{"formula": "α-gallium nitride", "case": "As_N, charge +1, spin 1/2, about C1 symmetry, nucleus: Ga with 3 N at 1.90 to 1.91 Å and 1 As at 2.36 Å, 2.36 Å from the atom with the most spin", "xc": "DD-PBE0 on HSE06 geometries", "e²qQ/h for ⁶⁹Ga [MHz]": 47.3, "integrated spin magnetization in the atom's Voronoi volume [electrons]": 0.070}